DFT results

1. AlSb, (110) face, 4.4 Å slab: HSE06@PBE E_vac − E_CBM 3.50 eV [observed: electron affinity = 3.65 eV (single crystal, (110) face, photoelectric threshold minus gap)]
2. SnTe (space group R-3m), atomically thin sheet, 2-layer-thick film: r²SCAN E_vac − E_CBM 4.00 eV [observed: SnTe (cubic, Fm-3m): electron affinity = 4.5 eV (298 K)]
3. HfO2, slab model of the (001) surface, with a thickness of about 8 Å: GGA-PBE E_vac − E_CBM 2.04 eV
4. ordered AlSe0.5S0.5, neutral V_S in a sheet, simulation box of 36 atoms: HSE06 E_vac − E_CBM 4.15 eV
5. Mg3ZnO4 (space group C2/m), (010) surface, 4.5 Å film: HSE06 E_vac − E_CBM 3.13 eV
6. GeSiN2O (space group P21), (100) face, 14.5 Å slab: GGA-PBE E_vac − E_CBM 3.86 eV
7. CdSnP2 chalcopyrite, (110) face, 8.3 Å slab: GGA-PBEsol E_vac − E_CBM 4.39 eV [observed: CdSnP2 (chalcopyrite, I-42d): electron affinity = 4.41 eV]
8. tetragonal scheelite BiVO4 (space group I41/a), (001) surface, 8.7 Å film: LDA+U E_vac − E_CBM 5.03 eV
9. tetradymite-type Sb2SeTe2, atomically thin sheet, 2-layer-thick film: r2SCAN+D4 E_vac − E_CBM 4.25 eV
10. InSb, (110) face, 9.3 Å slab: GGA-PBEsol E_vac − E_CBM 3.89 eV [observed: electron affinity = 4.59 eV (single crystal, (110) face, photoelectric threshold minus gap)]
11. LaSi2NbO8 (space group I-4m2), (100) surface, 3.4 Å film: HSE06@PBE E_vac − E_CBM 4.45 eV
12. WMoTeS3, atomically thin sheet: GGA-PBE (remark: doubtful) E_vac − E_CBM 4.72 eV
13. Al4Te2SeS, atomically thin sheet: GGA-PBEsol (remark: doubtful) E_vac − E_CBM 3.84 eV
14. BiSb3Se4Te2, neutral Se vacancy (site 2 of 4) in a sheet, 20-atom cell: rev-vdW-DF2 E_vac − E_CBM 4.74 eV
15. GeSiO4 (space group I41md), (110) surface, 4.3 Å film: GGA-PBEsol E_vac − E_CBM 5.47 eV
16. moncheite (PtTe2), (10-10) face, 3.5 Å slab: WC E_vac − E_CBM 4.45 eV
17. BiSbSeTe2 (space group Pm), atomically thin sheet, 2-layer-thick film: HSE06 (remark: doubtful) E_vac − E_CBM 4.28 eV
18. GeSb2Te4, sheet: rSCAN (remark: doubtful) E_vac − E_CBM 4.23 eV
19. InGa2Sb3 (space group I-4m2), (100) face, 8.9 Å slab: HSE06 E_vac − E_CBM 3.74 eV
20. MgS (space group P63mc), (10-10) face, 6.9 Å slab: GGA-PBEsol E_vac − E_CBM 3.22 eV
21. rock-salt BaTe (space group Fm-3m), (110) surface, 14.7 Å film: GGA-PBEsol E_vac − E_CBM 2.71 eV [observed: BaTe (cubic, Fm-3m): electron affinity = 1.43 eV (298 K)]
22. In3PAs2 (space group Imm2), (100) face, 8.5 Å slab: GGA-PBEsol E_vac − E_CBM 4.04 eV
23. In2Ga2PAs3 (space group R3m), (11-20) face, 6.1 Å slab: r²SCAN E_vac − E_CBM 4.71 eV
24. PbS, atomically thin sheet: optB88-vdW E_vac − E_CBM 2.81 eV
25. Li2HCl (space group R-3m), (10-10) face, 6.7 Å slab: revPBE+D3(BJ) E_vac − E_CBM 1.65 eV
26. wurtzite GaP (space group P63mc), (10-10) surface, 10.1 Å film: GGA-PBE E_vac − E_CBM 3.79 eV [observed: GaP (cubic, F-43m): electron affinity = 4 eV]
27. TaVO5 (space group P21/m), (010) face, 5.6 Å slab: r2SCAN+rVV10 E_vac − E_CBM 4.80 eV
28. Cs2AgCuO2 (space group C2/m), (010) surface, 11.8 Å film: revPBE E_vac − E_CBM 0.79 eV
29. MgO, (110) film, about 8 Å thick, with Cd for the outermost Mg: PBE+D3(BJ) E_vac − E_CBM 4.34 eV
30. SnGe (space group R-3m), (0001) surface, 7.1 Å film, hydrogen-capped: RPBE E_vac − E_CBM 4.15 eV
31. ordered PbS0.5Se0.5 (space group P4/mmm), (110) face, 12.0 Å slab: optB88-vdW E_vac − E_CBM 3.63 eV
32. zircon-type ZrSiO4, (110) face, 7.0 Å slab: LDA E_vac − E_CBM 3.85 eV